Computed values

Formula	Space group	Case	Method	Remark	Result
RbTl2Bi	Fm-3m, cubic	-	GGA-PBE	without LO-TO splitting	top zone-centre optical mode 88 cm^-1
ZrTiSe4	P-4m2, tetragonal	at 0.5 GPa	PBE+rVV10L	doubtful	density of electronic states g(E) within roughly 0.2 eV on either side of the Fermi level 0.127 states/eV per atom
titanium aluminide	P-6m2, hexagonal	(0001) in-plane biaxial strain of -3%, no out-of-plane cell relaxation	LDA	-	density of electronic states g(E) within roughly 0.2 eV on either side of the Fermi level 1.043 states/eV per atom; average electron speed at the Fermi level 3.329 10⁵ m/s; strain-induced change in total energy 23.54 meV per atom; avg. in-plane stress (+ = tension) -9.093 GPa
InGa3P4	R3m	+1.5% biaxial strain in the (0001) plane	MS2	-	reciprocal of the direction-averaged inverse hole effective mass 0.259 m_0